DFT results

crystal & space group & case & functional & remark & result \\
\hline
clean GaAs(110) surface & - & reaction Zn (adatom) + Ga (top layer) → Zn (top layer) + Ga (adatom) (incorporation of an adatom), 1.35 nm² cell & r²SCAN+rVV10 & - & mean length of the Zn atom's bonds to the host (as an adatom) 2.52 Å; mean length of the Zn atom's bonds to the host (in the top layer) 2.45 Å \\
amorphous In-Ga-Zn-O (In:Ga:Zn = 2:1:1) & - & In atom (bonded to 6 O; 2.03 Å from the defect) at an O vacancy (charge +2; the missing O was bonded to 2 In and 1 Ga; nearest metals In at 2.0 Å, In at 2.3 Å, Ga at 2.5 Å, In at 3.1 Å and In at 3.4 Å) & DFT-r2SCAN & not checked against measurements; a learned potential made the glass; includes a lasting rearrangement of the glass; without the cell's charged background, about 0.2 eV higher per unit of positive charge; with the core hole its sign may differ & initial-state In 1s binding-energy shift (relative to its element's mean in the defect-free film) 0.28 eV; initial-state In 1s binding-energy shift (relative to the same atom without the defect) 0.40 eV \\
gas-phase dissociative electron attachment e⁻ + SbMe2(NEtMe) → SbMe(NEtMe) + CH3⁻ & - & - & r²SCAN-D4//ωB97X-D3(BJ) & not checked against measurements & thermochemical threshold energy at 0 K 2.32 eV \\
Ru2Al3 & I4/mmm & free-standing 1.21 nm diameter [110] nanowire, 37 atoms per repeat, as Al22Ru15 & RPBE on rescaled r²SCAN geometries & not checked against measurements & excess energy over the bulk crystal (0 K, surplus atoms referred to Ru metal) 0.576 eV/atom; excess energy per nominal surface area (0 K, surplus atoms referred to Ru metal) 2.01 J/m² \\